First-principles data

When TiZrMoIr in F-43m is calculated with PET-OMat-S (machine-learned potential), the speed of sound (longitudinal, polycrystalline) is 5.218 km s⁻¹, the polycrystalline transverse sound velocity is 2.647 km s⁻¹ and the θ_D from the mean sound velocity is 345.8 K.
When 1T-HfSe2 in P-3m1 (+4.5% shear strain between [1-100] and [0001]) is calculated with HSE06+D3, the lowest zone-centre optic mode frequency (negative when imaginary) is 104.6 cm^-1.
When CsH2As in Amm2, orthorhombic is calculated with r²SCAN+D3(BJ), the relative permittivity ε_r (electronic contribution, averaged over directions) is 3.840 and the zero-frequency electronic refractive index (directional average) is 1.960.
We ran r²SCAN+D3(BJ) on HfZr2TiO8 in I-42m (-1% biaxial strain in the (001) plane) and found that its calculated electronic band gap is 3.97 eV.
When MgZn2SbS4 in I-42m, tetragonal is calculated with r²SCAN+SOC, the electronic density of states near the Fermi level (within about 0.2 eV) is 0.654 states/eV per atom.
We ran HSE06 hybrid DFT on Y2AgGe in Amm2, orthorhombic and found that its calculated electronic band gap is 0.00 eV.
When Sc3Al2N5 in R-3m is calculated with HSE06 hybrid DFT, the volume per atom is 10.1 Å³ per atom.
We ran r2SCAN meta-GGA on Cs3TeF in Pm-3m, cubic and found that its calculated electronic band gap is 2.80 eV.